Computed values

We ran HSE on As1 Cs1 Zn1 (No. 12) and found that its calculated E_g is 1.67 eV.

When As1 Bi2 La4 Te1 (No. 10) is calculated with GGA-PBEsol, the average volume per atom is 32.8 Å^3/atom.

When the (010) surface plane of BaTiO3 (barium titanate) (No. 15) (10.8 Å thick) is calculated with DFT-LDA, the VBM depth below vacuum is 5.32 eV.

We ran SG4 on Ge4 Pd7 Pt1 Si4 (No. 8) (dopants far apart) and found that its density of states within about 0.4 eV of the Fermi energy is 0.272 states/eV per atom.

We ran r²SCAN on the (111) surface plane of TaH2 (tantalum dihydride) (No. 225) (20.8 Å thick) and found that its calculated E_g is 0.00 eV.

We ran GGA-PBEsol on Fe1 Ge1 Sc1 (001) (No. 139) (12.5 Å thick) and found that its WF is 3.66 eV.

When the (110) surface of beta-PbO2 (P42/mnm) (10.6 Å film) is calculated with SevenNet-l3i5 (machine-learned potential), the surface energy per unit area is 0.71 J m⁻².

When ordered Sr0.25Ca0.75Cu (11-20) (No. 156) (8.3 Å thick) is calculated with HISS (remark: doubtful: it includes the strain energy of another functional's geometry), the surface energy per unit area is 0.68 J m⁻².